With HSE06 on r2SCAN geometries, we obtain for a Ga atom (bonded to 5 O; to 4 O without the defect; 3.24 Å from the defect) at interstitial H (charge -1; as a hydroxyl; nearest metals Zn at 2.3 Å, In at 2.5 Å, In at 2.6 Å, In at 2.7 Å and In at 2.9 Å) in amorphous InGaZnO4 (cooled at 270 K/ps) (remark: such values missed their lab check; a learned potential made the glass; metals trap two of the electrons, and in HSE06 such forms are almost never as stable as charge +1) a quadrupole interaction constant C_Q of the ⁷¹Ga nucleus of -23.9 MHz.